Calculated properties

sX-LDA gives ordered In0.25Al0.75As (Pc) a theoretical VBM–CBM gap of 1.7 eV.